First-principles data

1. CuGe<sub>2</sub>MnTh (#129): r²SCAN maximum local magnetic moment 3.52 μ_B, saturation magnetic polarisation J<sub>s</sub> 0.00 T, absolute DOS spin polarization at E<sub>F</sub> 0.0 %, ferromagnetic stabilization energy relative to the lowest competing magnetic order -46 meV per magnetic atom
2. AgC<sub>2</sub>FeO<sub>6</sub> (#148): r²SCAN maximum local magnetic moment 3.93 μ_B, saturation magnetic polarisation J<sub>s</sub> 0.00 T, ferromagnetic stabilization energy relative to the lowest competing magnetic order -29.3 meV per magnetic atom
3. CrMnO<sub>5</sub>P (#15): r2SCAN+U maximum local magnetic moment 4.19 μ_B, saturation magnetic polarisation J<sub>s</sub> 0.26 T, ferromagnetic stabilization energy relative to the lowest competing magnetic order -87 meV per magnetic atom
4. Sr2Mn2BiAs3 (Cm): r²SCAN maximum local magnetic moment 3.98 μ_B, saturation magnetic polarisation J<sub>s</sub> 0.00 T, absolute DOS spin polarization at E<sub>F</sub> 1 %, ferromagnetic stabilization energy relative to the lowest competing magnetic order -413 meV per magnetic atom